tetragonal Ti2WGe2 (P4/mbm)
functional: LDA (VWN)
density of states N(E) averaged over approximately EF ± 0.2 eV: 0.393 states/eV per atom